Calculations on ordered Ge0.375Si0.625 (Pm, No. 6) (-0.8% uniaxial strain along [100]) with GFN1-xTB (tight binding) yield a strain energy of 0.524 meV/atom and an applied uniaxial stress (σ > 0 for tension) of -0.915 GPa.
Calculations on YAgGe (P-62m, No. 189) with DFT-r2SCAN yield an atomic volume of 20.6 Å³/atom.
With PET-OMat-S (machine-learned potential), we obtain for TiFe6Si6 (P6/mmm, No. 191) a B0 of 178 GPa.
Calculations on Mn2P (P-62m, No. 189) (spins ferromagnetic) with DFT-PBEsol yield a spin polarization near the Fermi level of 40.05 % and a largest on-site spin moment of 2.451 μB. In the lab, Mn2P (hexagonal, P-62m) shows an ordered moment of 1.68 μB (for Mn, 4.2 K, Mn II site).